Task: estimate the r2SCAN on HSE06 geometries result for a defect pair of substitutional F on the O site and substitutional Hf on the Y site (F_O–Hf_Y) in cubic Y2O3 (Ia-3, No. 206) (charge -2, spin 1, on the Y site with 6 O at a mean 2.28 Å, about C1 symmetry, nucleus: Y with 6 O at 2.23 to 2.39 Å, 3.8 Å from the atom with the most spin) (remark: hardly checked against measurements for such a metal; the orbital term is left out, and may be large; the isotropic part lacks core polarization).
Answer: isotropic part of the ⁸⁹Y hyperfine tensor -10.0 MHz and Y-89 axial HFCC b (A∥ = a_iso + 2b) -1.54 MHz